Eu-Ag-Bi compound EuAgBi in P63/mmc, #194, +3% (0001) biaxial strain
functional: PET-OMat-S (machine-learned potential)
strain energy per atom: 15.48 meV atom⁻¹
average in-plane stress (tensile positive): 2.729 GPa